Calculated properties

When the (11-20) surface of ZnZrO3 [R3c] (5.3 Å film) is calculated with SevenNet-l3i5+D3(BJ) (machine-learned potential), the surface energy per unit area is 1.41 J m-2.

We ran HSE03 on orthorhombic CuH2AsO4 [No. 33] (remark: doubtful) and found that its calculated max. energy gap near E_F is 1.552 eV.